First-principles data

compound  symmetry  case  theory  result
monoclinic CaMnB2O5  P21/c  -  r²SCAN+U  bulk elastic modulus 105 GPa
triclinic Ag16BiAl15Se8S24  P1  (1-32) face  DFT-r2SCAN  surface energy γ 0.48 J/m2
rhombohedral K2Sn2O3  R-3m  -  DFT-r2SCAN  net magnetic moment μ 0.00 μ_B/atom
monoclinic Bi8In3Nb4SbO28  P2/m  -  an optimally tuned hybrid (PBE-based)  tuned short-range Hartree–Fock exchange fraction 20.1 %; ⟨r²⟩ − ⟨r⟩² of the Wannier function used for tuning 8.23 Å²